Calculated properties

Q: What does DFT (PBEsol) give for SrTaNb2C6 [Cm] (remark: doubtful: it includes the strain energy of another functional's geometry)?
A: The enthalpy of mixing ΔH_mix from the R3m end members SrNb3C6 and SrTa3C6 is -1.054 meV/atom.